{"compound": "Au2SnSb", "space_group": "P-6m2", "method": "vdW-DF2", "DOS within ~0.2 eV of EF [states/eV per atom]": 0.479}